First-principles data

| compound | case | method | remark | Zn 2p core-level binding energy shift relative to the Zn average in the defect-free film [eV] |
|---|---|---|---|---|
| low-density non-crystalline InGaZnO$_{4}$ (mass density 5.53 g/cm³) | Zn atom (neighbours O at 1.86, 1.92, 2.08 and 2.09 Å; nearest metal Zn at 2.89 Å; 2.42 Å from the defect) at interstitial H (charge +1; as a hydroxyl; nearest metals Zn at 2.4 Å, Zn at 2.4 Å, Zn at 2.4 Å, Ga at 2.4 Å and In at 2.7 Å) | LAK ΔSCF on r2SCAN geometries | not checked against measurements; a learned potential made the glass; without the cell's charged background, about 0.2 eV higher per unit of positive charge | 0.27 |